Crystal; Symmetry; Functional; Volume [Å³ per atom]
Zr7VP16O56; P-1, triclinic; PBE0; 14.7